{"formula": "Au3AsSe4", "sg": "P-43m", "xc": "DFT-r2SCAN", "remark": "without LO-TO splitting", "highest optical phonon frequency at Γ [cm^-1]": 183}
{"formula": "Cu2RuW", "sg": "Cmcm", "xc": "PET-MAD-S 1.6 (machine-learned potential)", "remark": "without LO-TO splitting", "highest optical phonon frequency at Γ [cm^-1]": 248}
{"formula": "NbAlSn2O6", "sg": "Pmm2", "xc": "MACE-MPA-0 (machine-learned potential)", "remark": "without LO-TO splitting", "highest optical phonon frequency at Γ [cm^-1]": 784}
{"formula": "AlRu2Sc2", "sg": "Immm", "case": "(001) biaxial strain, ε = -0.8%", "xc": "DFT-r2SCAN", "remark": "without LO-TO splitting", "highest optical phonon frequency at Γ [cm^-1]": 378}
{"formula": "GaYH6", "sg": "R-3m", "case": "(0001) biaxial strain, ε = -1%", "xc": "DFT-HSE06", "remark": "without LO-TO splitting", "highest optical phonon frequency at Γ [cm^-1]": 1645}
{"formula": "AuZn5", "sg": "P-62m", "case": "at 5 GPa", "xc": "DFT-HSE06", "remark": "without LO-TO splitting", "highest optical phonon frequency at Γ [cm^-1]": 219}
{"formula": "Al4InSb3As2", "sg": "I-4m2", "xc": "DFT (LDA)", "remark": "without LO-TO splitting", "highest optical phonon frequency at Γ [cm^-1]": 350}
{"formula": "Li2SnGeS4", "sg": "I-42m", "xc": "PET-OMat-S (machine-learned potential)", "remark": "without LO-TO splitting", "highest optical phonon frequency at Γ [cm^-1]": 384}